Computed values

compound	symmetry	functional	energy of formation [eV/atom]
NaTiCl4	P21/c	r²SCAN+rVV10	-2.02
trigonal YbCd2P2	P-3m1, trigonal	r²SCAN	-0.72
Ra2CrVO6	Fm-3m	r²SCAN+U	-2.65
triclinic RuB2P6	P1, triclinic	r²SCAN	-0.36